DFT results

| Formula | System | Functional | Remark | Net Bader charge on the adsorbate [e] | Work function change on adsorption [eV] | Highest harmonic wavenumber of the adsorbate [cm-1] |
|---|---|---|---|---|---|---|
| MoCp(CO)2(NO) adsorbed on Mo(110) precovered with 4.6 NH per nm² | 1.75 nm² cell | rev-vdW-DF2 | an adsorbed state may be short-lived | -2.98 | -0.18 | 3163 |